At the GW (G₀W₀@r2SCAN) level, the rubidium lead oxide Rb$_{2}$PbO$_{2}$ (P$\bar{1}$) (start: r²SCAN) shows a theoretical bandgap of 3.50 eV.

According to r2SCAN+rVV10, alpha-Li$_{2}$O has a theoretical bandgap of 5.72 eV. Measurements on it find a band gap of 8.0 eV (single crystal).

At the HSE06 level, the calcium nickel fluoride CaNi$_{2}$F$_{6}$ (Pbcn) shows a theoretical bandgap of 6.27 eV.

At the HSEsol level, the thallium calcium mercury bromide Tl$_{24}$CaHg$_{7}$Br$_{40}$ (I$\bar{4}$m2) shows a theoretical bandgap of 2.65 eV.